Simulation summary

According to transition-state theory on rev-vdW-DF2//r2SCAN+rVV10 (no better than guessing on published processes), the initial uptake of bis(ethylcyclopentadienyl)ruthenium with no inhibitor on θ-TaN(0001), with a full layer of NH in the places of the next N versus methylated amorphous SiO2 (a model of SiOCH), with 2.8 Si-CH3 and 1.4 OH per nm² (precursor at 10 Pa) (remark: this method missed its lab check on sticking probabilities; first steps on ideal surfaces, not a film's selectivity; one patch of a glass that a learned potential made; the slab may have a lower form; this approach missed its lab check on selectivity; uptake on SiOCH may be too high) has a log10 relative uptake rate of TaN with a NH adlayer with respect to SiOCH at 250 °C of -9.6 and a log10 relative uptake rate of TaN with a NH adlayer with respect to SiOCH at 350 °C of -8.5.